Computed values

At the DFT-PBE level, SnGaSrH (No. 156) shows an enthalpy of formation of -0.45 eV/atom.
According to r2SCAN+U+rVV10, FeSr₂O₃Br (No. 107) has an enthalpy of formation of -2.51 eV/atom.
According to DFT-r2SCAN, SnCuRhNi (No. 216) has an enthalpy of formation of -0.20 eV/atom.
According to DFT-r2SCAN, YPb₂SbO₆ (No. 225) has an enthalpy of formation of -2.01 eV/atom.
According to r2SCAN+rVV10, Ge₂Te (No. 164) has an enthalpy of formation of 0.04 eV/atom.
According to DFT-r2SCAN, AlLiKRbF₆ (No. 216) has an enthalpy of formation of -3.47 eV/atom.
According to DFT-r2SCAN, La6NiCdSn (Immm) has an enthalpy of formation of -0.34 eV/atom.
At the DFT-r2SCAN level, Au₂PaGe₂ (No. 12) shows an enthalpy of formation of -0.28 eV/atom.
According to r2SCAN+rVV10, (C₄H₈O₂)(Br₂) (No. 12) has an enthalpy of formation of -0.31 eV/atom.
At the HSEsol level, MgBaI₄ (No. 14) shows an enthalpy of formation of -1.57 eV/atom.
At the r2SCAN+U+rVV10 level, CoY₅CsI₈ (No. 83) shows an enthalpy of formation of -1.27 eV/atom.
At the DFT-r2SCAN level, half-Heusler CoZrSb shows an enthalpy of formation of -0.77 eV/atom.
At the DFT-r2SCAN level, Mn2Co2GeSi (Pmc21) shows an enthalpy of formation of -0.34 eV/atom.
At the DFT-PBE level, AlTi₅Y₂Ge₂ (No. 139) shows an enthalpy of formation of -0.52 eV/atom.
At the HSEsol level, GaLi₅Se₄ (No. 121) shows an enthalpy of formation of -1.17 eV/atom.
According to DFT-PBE, CaBaSi (No. 62) has an enthalpy of formation of -0.43 eV/atom.
At the r2SCAN+U level, LiMnFeO4 (Cc) shows an enthalpy of formation of -1.90 eV/atom.
According to r2SCAN+rVV10, KMgO₃H₃ (No. 146) has an enthalpy of formation of -1.71 eV/atom.
According to DFT-r2SCAN, Ni₂RbO₄ (No. 11) has an enthalpy of formation of -1.26 eV/atom.
According to r2SCAN+rVV10, MnNa₃NH₂ (No. 129) has an enthalpy of formation of -0.28 eV/atom.
At the r2SCAN+rVV10 level, TeO2 (P42/ncm) shows an enthalpy of formation of -1.09 eV/atom. Experiment gives TeO2 (P41212) a formation enthalpy of -322.6 kJ/mol, or -1.115 eV/atom (298 K).
At the r2SCAN+rVV10 level, BiEuSr₂O₃ (No. 5) shows an enthalpy of formation of -2.18 eV/atom.
According to r2SCAN+rVV10, Ni₃NaGeS₂ (No. 166) has an enthalpy of formation of -0.49 eV/atom.
According to r2SCAN+rVV10, GeSO₇Te (No. 143) has an enthalpy of formation of -1.40 eV/atom.